DFT results

Task: estimate the DFT-HSE06 result for CV$_2$ [Pbcn] (at 2.5 GPa).
Answer: electronic density of states near the Fermi level (within about 0.4 eV) 0.341 states/eV per atom

Task: estimate the DFT-PBEsol result for MnNNi$_2$Pt [P4/mmm] (parallel magnetic moments).
Answer: electronic density of states near the Fermi level (within about 0.4 eV) 0.991 states/eV per atom, DOS spin polarization near E$_F$ 1.16 % and largest on-site spin moment 2.960 μB

Q: What does DFT (LDA) give for HfNiO$_6$Sr$_2$ [P4/mmm] (P4/mmm chemical order, 33% hetero-pairs)?
A: The electronic density of states near the Fermi level (within about 0.4 eV) is 0.830 states/eV per atom, the DOS spin polarization near E$_F$ is -24.83 % and the largest on-site spin moment is 0.357 μB.

Q: What does DFT-HSE06 give for Ge3Bi2Te6 [R3m] (at 2 GPa)?
A: The electronic density of states near the Fermi level (within about 0.4 eV) is 0.197 states/eV per atom.

Q: What does DFT-PBEsol give for Co$_3$Mn$_2$Si [Cmmm] ((001) biaxial strain, ε = -3%)?
A: The electronic density of states near the Fermi level (within about 0.4 eV) is 0.645 states/eV per atom, the DOS spin polarization near E$_F$ is 47.84 %, the largest on-site spin moment is 2.862 μB, the energy difference ΔE with respect to the unstrained lattice is 20.27 meV per atom and the direction-averaged in-plane stress σ$_{ip}$ (positive for tension) is -9.771 GPa.

Q: What does DFT-HSE06 give for Ni2Si [Pnma] (-2.25% biaxial strain in the (100) plane)?
A: The electronic density of states near the Fermi level (within about 0.4 eV) is 0.235 states/eV per atom, the energy difference ΔE with respect to the unstrained lattice is 6.467 meV per atom and the direction-averaged in-plane stress σ$_{ip}$ (positive for tension) is -2.552 GPa.

Q: What does DFT-PBEsol give for FeNi$_9$Ti$_2$ [P4/mmm]?
A: The electronic density of states near the Fermi level (within about 0.4 eV) is 0.596 states/eV per atom, the DOS spin polarization near E$_F$ is -22.06 %, the shear modulus (VRH average) is 108.8 GPa, the E$_{VRH}$ is 279.8 GPa, the C$_{11}$ is 314.7 GPa and the C$_{12}$ is 165.1 GPa.

Task: estimate the DFT-PBEsol result for Sn2BiAsSe5 [Cmc21].
Answer: electronic density of states near the Fermi level (within about 0.4 eV) 0.202 states/eV per atom

Q: What does vdW-DF give for Pt$_2$S$_6$SeTeV$_2$ [Cm]?
A: The electronic density of states near the Fermi level (within about 0.4 eV) is 0.331 states/eV per atom, the DOS spin polarization near E$_F$ is 47.11 % and the largest on-site spin moment is 1.098 μB.

Task: estimate the DFT-PBEsol result for Ni4Cu5Sn3 [P3m1] (-0.5% biaxial strain in the (11-20) plane).
Answer: electronic density of states near the Fermi level (within about 0.4 eV) 0.463 states/eV per atom, energy difference ΔE with respect to the unstrained lattice 0.500 meV per atom and direction-averaged in-plane stress σ$_{ip}$ (positive for tension) -1.238 GPa

Task: estimate the DFT-r2SCAN result for In$_3$O$_2$Sr$_7$ [Cmmm] (uniaxial [100] strain of +2%, laterally clamped).
Answer: electronic density of states near the Fermi level (within about 0.4 eV) 0.420 states/eV per atom, energy difference ΔE with respect to the unstrained lattice 2.093 meV per atom and tension-positive uniaxial stress 1.259 GPa

Q: What does DFT-HSE06 give for V3CdN2 [P63/mmc]?
A: The electronic density of states near the Fermi level (within about 0.4 eV) is 0.413 states/eV per atom.

Task: estimate the SCAN result for Co$_6$NiTi$_5$ [Immm] (strained +2.25% in shear between [010] and [100]).
Answer: electronic density of states near the Fermi level (within about 0.4 eV) 0.732 states/eV per atom

Task: estimate the DFT (LDA) result for Mo$_2$Se$_8$TaV [P3m1] (-1.5% strain applied along the [11$\bar{2}$0] axis).
Answer: electronic density of states near the Fermi level (within about 0.4 eV) 0.334 states/eV per atom, DOS spin polarization near E$_F$ -7.32 % and largest on-site spin moment 0.852 μB

Q: What does DFT-HSE06 give for La$_3$O$_7$Pt$_2$ [I4/mmm]?
A: The electronic density of states near the Fermi level (within about 0.4 eV) is 0.095 states/eV per atom.

Q: What does TASK give for Zr2Pt2Se5Te3 [P3m1]?
A: The electronic density of states near the Fermi level (within about 0.4 eV) is 0.227 states/eV per atom.

Task: estimate the N12 result for Ag$_2$AlBaMg [F222] (F222 configuration).
Answer: electronic density of states near the Fermi level (within about 0.4 eV) 0.574 states/eV per atom

Task: estimate the DFT (LDA) result for F$_6$MoZn [P4/mmm] (P4/mmm chemical order, 33% hetero-pairs).
Answer: electronic density of states near the Fermi level (within about 0.4 eV) 0.405 states/eV per atom, DOS spin polarization near E$_F$ 43.53 % and largest on-site spin moment 1.294 μB

Q: What does AM05+SOC give for PdRu$_6$Sn$_4$ [P3m1] (at 6 GPa)?
A: The electronic density of states near the Fermi level (within about 0.4 eV) is 0.966 states/eV per atom and the largest on-site spin moment is 0.017 μB.

Task: estimate the r²SCAN+rVV10 result for Co$_3$Cu$_5$Ru$_4$ [P3m1].
Answer: electronic density of states near the Fermi level (within about 0.4 eV) 0.719 states/eV per atom, DOS spin polarization near E$_F$ -21.24 % and largest on-site spin moment 1.969 μB

Task: estimate the MGGAC result for CaCu$_2$O$_3$ [Pmmn] ((001) biaxial strain, ε = +0.5%).
Answer: electronic density of states near the Fermi level (within about 0.4 eV) 0.284 states/eV per atom

Task: estimate the SOGGA result for Au$_5$Mn [Amm2].
Answer: electronic density of states near the Fermi level (within about 0.4 eV) 0.393 states/eV per atom and largest on-site spin moment 3.988 μB

Q: What does DFT-r2SCAN give for AgCa$_8$CuPd$_6$ [Fmm2] ((100) biaxial strain, ε = -3%)?
A: The electronic density of states near the Fermi level (within about 0.4 eV) is 0.365 states/eV per atom, the energy difference ΔE with respect to the unstrained lattice is 11.95 meV per atom and the direction-averaged in-plane stress σ$_{ip}$ (positive for tension) is -2.622 GPa.

Q: What does GAM give for In$_2$NiPd [Pmm2] ((001) in-plane biaxial strain of +1%, no out-of-plane cell relaxation)?
A: The electronic density of states near the Fermi level (within about 0.4 eV) is 0.455 states/eV per atom, the energy difference ΔE with respect to the unstrained lattice is 2.334 meV per atom and the direction-averaged in-plane stress σ$_{ip}$ (positive for tension) is 2.357 GPa.